Computed values

Task: estimate the PBE0@PBE result for Rb5PI2 (P4/mmm) (at 0.5 GPa).
Answer: theoretical E$_{gap}$ 1.95 eV

Q: What does HSE06 give for a sheet of GeInSbTe4 (on the lattice of GeBiSbTe4)?
A: The theoretical E$_{gap}$ is 0.79 eV.

Q: What does HSE06@PBE give for HfZrSe4 (P-4m2)?
A: The theoretical E$_{gap}$ is 1.11 eV.

Q: What does PBEsol give for cubic germanium(II) telluride?
A: The theoretical E$_{gap}$ is 0.19 eV.
Measurements on GeTe (amorphous) find an optical gap of 0.7 eV (amorphous).

Task: estimate the PBEsol result for Hf$_4$CN$_3$ (Cmmm, #65).
Answer: theoretical E$_{gap}$ 0.00 eV

Task: estimate the r2SCAN+rVV10 result for PdCuAuSn (Pmm2, #25) (-1.2% biaxial strain in the (100) plane).
Answer: theoretical E$_{gap}$ 0.00 eV

Task: estimate the PBEsol result for ScAlN$_2$ (C2/m, #12) (+3% biaxial strain in the (001) plane).
Answer: theoretical E$_{gap}$ 0.56 eV

Q: What does PBEsol give for TiO2 (P3121) (+1.6% uniaxial strain along [1-100])?
A: The theoretical E$_{gap}$ is 3.37 eV.
When unstrained TiO2 (phase not stated) is measured, the band gap is 3.0 eV (298 K).

Task: estimate the GW (G0W0 from PBE) result for rock-salt NaF (Fm-3m) (at 6 GPa).
Answer: theoretical E$_{gap}$ 11.55 eV
Experiment gives NaF (Fm-3m) at ambient pressure a band gap of 11.5 eV (approximate value).

Task: estimate the revTPSS result for Zn$_2$SeTe (P2/m, #10) (on the lattice of Mn2SeTe).
Answer: theoretical E$_{gap}$ 0.00 eV
When unstrained ZnSe0.5Te0.5 (alloy, F-43m) is measured, the band gap is 2.3 eV.

Q: What does r2SCAN give for Zr$_5$C$_2$N$_3$ (R$\bar{3}$m, #166) (-3% biaxial strain in the (0001) plane)?
A: The theoretical E$_{gap}$ is 0.00 eV.

Task: estimate the LAK result for Sr$_2$TiSnO$_6$ (P4/mmm, #123) (at 4 GPa).
Answer: theoretical E$_{gap}$ 3.41 eV